DFT results

Calculations on Mn at the coincidence interface of Ru(0001) with N-terminated TiN(111) (most stable site, one solute atom per 1.01 nm², matched at 16:13 surface cells, rotated by 13.9°, TiN strained by 0.3% and 0.3%) with r²SCAN (remark: an idealized interface, with no sites tried inside the TiN) yield a distance from the Mn solute to the nearest N atom of 2.14 Å, a distance from the Mn solute to the nearest Ru atom of 2.68 Å, a distance from the Mn solute to the nearest Ti atom of 2.91 Å, a q_Bader of the Mn solute of 1.00 e, an atomic magnetic moment of the Mn solute, Hirshfeld partitioning of 3.63 μ_B and a V_Vor(Mn solute) of 12.7 Å³. Calculations on the gas-phase reaction Sn(OiPr)4 + H2S → Sn(OiPr)3(SH) + iPrOH with transition-state theory on r2SCAN-D4//PBE0-D3(BJ) (remark: not checked against measurements; the barrier from the reactants' complex may be much higher) yield a log10 of the pseudo-first-order rate constant in s⁻¹ at 100 Pa of co-reactant and 200 °C of 4.0, a log10 of the pseudo-first-order rate constant in s⁻¹ at 100 Pa of co-reactant and 300 °C of 3.8 and a log10 of the pseudo-first-order rate constant in s⁻¹ at 100 Pa of co-reactant and 400 °C of 3.7. With LDA on r2SCAN geometries, we obtain for slip by 1/3[2-1-10] on (0001) in SiC in P63mc (4H polytype, in the shuffle set, under 2% tensile biaxial strain in the plane) (remark: not checked against measurements) a γus (normal and lateral relaxation) of 3776 mJ/m². Calculations on CH3NC(CH3)NC* → CH3CNCH3* + CN* on Al/Rh-terminated RhAl(110) with rev-vdW-DF2 yield a d(N–C) at the transition state for the bond being cleaved of 1.72 Å, a magnitude of the TS imaginary frequency with the slab atoms held fixed of 359 cm^-1, a net charge on the adsorbate at the saddle point (Bader partitioning) of -1.30 e and a change in forward activation energy on including zero-point energy of -0.07 eV. Calculations on [VOF4(H2O)]⁻(aq) (octahedral, S = 0) with ωB97M-V/SMD//B3LYP-D4 with 12 explicit outer waters yield a net intrinsic atomic orbital charge of the outer-sphere water molecules of -0.10 e. With rev-vdW-DF2, we obtain for Ti(C2H5)Cl3_ads → Ti(C2H4)Cl3_ads + H_ads on aluminum-terminated Al3Ti(110) (remark: this method puts whole depositions too far uphill) a reaction energy at infinite separation of the adsorbed species of 0.37 eV. Calculations on the reaction Mo(cht)(CO)3 → Mo(cht)(CO)2* + CO* (Mo(cht)(CO)3 = tricarbonyl(cycloheptatriene)molybdenum) at a full inhibitor layer of butanal (bound by butanal → C4H7O* + ½ H2; 5.9 per nm²) on bare (110) face of molybdenum (lateral cell area 1.54 nm², under 10 Pa of gas) with transition-state theory on r2SCAN+rVV10 (remark: not checked against measurements; from a constrained structure, not a true saddle; the final products' energy is unknown; with estimated vibrations) yield a log10(r_net / s⁻¹) per site at 150 °C, competing reactions neglected of -53.3, a log10(r_net / s⁻¹) per site at 250 °C, competing reactions neglected of -44.0 and a log10(r_net / s⁻¹) per site at 350 °C, competing reactions neglected of -37.6. Calculations on a carbon-for-nitrogen substitution in beta-Si3N4 in #176 (N 2c site on the threefold axis, -1 charge state, free-carrier scattering neglected, defect concentration 1 × 10²⁰ cm⁻³, directionally averaged) with HSE06 (partly with r2SCAN force constants) + T-matrix and Boltzmann transport (remark: the same calculation in r2SCAN missed its lab check on dopants that give free carriers; the defect's scattering is probably a little low; the change in the bonds probably reaches beyond the atoms calculated; this method makes the pure crystal's conductivity far too high) yield a LTC at 300 K with a 20 nm boundary MFP of 23.9 W/(m K), a LTC at 300 K with a 100 nm boundary MFP of 59.9 W/(m K) and a LTC at 300 K with a 1000 nm boundary MFP of 124 W/(m K). With BEEF-vdW on rescaled rev-vdW-DF2 geometries, we obtain for subsurface interstitial O under the Ni-terminated δ-Ni2Si(100) surface (axes b < a < c, the most weakly bound atom of an adsorbed layer of 5.7 O atoms/nm² (3 per cell), with the others left on the surface, most stable site 2.15 to 4.3 Å deep) (remark: the same calculation in rev-vdW-DF2 missed its lab check on pure metals; reference state: metastable, as a structure with a displaced host atom lies lower) an energy relative to the adsorbed state O* of 2.39 eV. Calculations on Co(acac)2 adsorbed on α-cristobalite SiO2(101) with 4.9 single silanols per nm² (molecularly adsorbed at 0.61 per nm²) with r2SCAN+rVV10 yield a surface distortion energy of 0.22 eV, a deformation energy of the adsorbate of 0.06 eV, an interaction term of the adsorption energy, with adsorbate and surface in their deformed geometries of -1.57 eV and a non-local van der Waals contribution to the adsorption energy of -0.50 eV. With B2GP-PLYP-D3(BJ)//ωB97X-D3(BJ), we obtain for the gas-phase dissociative ionization e⁻ + SnMe3(acac) → SnMe3⁺ + acac + 2 e⁻ (acac: acetylacetonato) (remark: not checked against measurements) a thermochemical threshold Eth(0 K) of 9.67 eV. With scalar-relativistic CCSD(T), we obtain for an isolated system of one neutral silicon atom and one neutral niobium atom (lowest electronic state found, relative to the separated-atom limit) (remark: not checked against measurements) an energy relative to the separated atoms at R = 0.25 Å of 6477.5 eV, an energy relative to the separated atoms at R = 0.3 Å of 4224.6 eV, an energy relative to the separated atoms at R = 0.35 Å of 2915.4 eV, an energy relative to the separated atoms at R = 0.4 Å of 2102.5 eV, an energy relative to the separated atoms at R = 0.45 Å of 1536.4 eV and an energy relative to the separated atoms at R = 0.5 Å of 1119.4 eV. With a collision-limit estimate on ωB97M-V//PBE0-D3(BJ), we obtain for the gas-phase reaction TaCl4(hmds) → TaCl4 + hmds (hmds: bis(trimethylsilyl)amido) (remark: not checked against measurements) a log10(k∞,max/s⁻¹) at 200 °C of -18.3, a log10(k∞,max/s⁻¹) at 300 °C of -11.3 and a log10(k∞,max/s⁻¹) at 400 °C of -6.4. Calculations on the deprotonation of [Cu(C2O4)(H2O)4] in water to give [Cu(C2O4)(OH)(H2O)2]⁻, H2O and H⁺ (ligand, in any protonation state: oxalate) with ωB97M-V/SMD//B3LYP-D4 with no outer waters and a literature proton hydration energy (remark: this method missed its lab check; the method's mean absolute error on like measurements is 4.1 log units) yield a dissociation constant (pKa, 25 °C) of 6.9 and a standard Gibbs free energy change for the reaction at 25 °C of 39.3 kJ mol⁻¹. Calculations on an unsaturated bond on a Si atom bonded to three O atoms, close to the interface of SiO2 on Si0.75Ge0.25(110) strained to match Si (4.3 Å into the amorphous SiO2 from interface 2, total charge 0, reaction: Si• + H2 → Si-H + H) with r²SCAN (remark: one path at one site in one model; the same calculation in HSE06 missed its lab check) yield an ETS − E(DB⁰) − E(H2, gas) of 0.53 eV and a reaction energy for infinitely separated reactants and products of 0.42 eV. With RPBE//r2SCAN+rVV10, we obtain for the reaction I* + H* → HI(g) (recombinative desorption) at two top atoms that surface each other across a trough (Si-I and Ge-H) on otherwise H-saturated Si(110) (1.25 nm² supercell) (remark: r2SCAN+rVV10 missed its lab check on barriers; no saddle was found) an activation barrier of 2.24 eV.